DFT results

Within HSE06 ΔSCF on r2SCAN geometries, a Ga atom (neighbours O at 1.80, 1.81 and 1.88 Å; H at 1.61 Å; nearest metal Ga at 3.01 Å; 1.61 Å from the defect) at an O vacancy holding one H (charge +1; as H on metal; the missing O was bonded to 2 In and 1 Ga; nearest metals Ga at 1.8 Å, In at 2.0 Å, In at 2.4 Å, Zn at 3.2 Å and Zn at 3.3 Å) in a-InGaZnO4 cooled at a rate of 3 × 10¹² K/s (remark: not checked against measurements; a learned potential made the glass; without the cell's charged background, about 0.2 eV higher per unit of positive charge) is found to have a Ga 2p core-level binding energy shift relative to the Ga average in the defect-free film of 0.46 eV.